Calculated properties

* AuIn₂Sn₂Sb (R3m, No. 160), biaxial ε_∥ = -1.2%, (0001) plane: rev-vdW-DF2 electronic density of states near the Fermi level (within about 0.2 eV) 0.449 states/eV per atom, direction-averaged in-plane stress σ_ip (positive for tension) -0.504 GPa